[DFT-HSE06] lead(II) oxide in #57 (remark: without LO-TO splitting): maximum zone-center phonon frequency (no LO-TO splitting) = 478 cm-1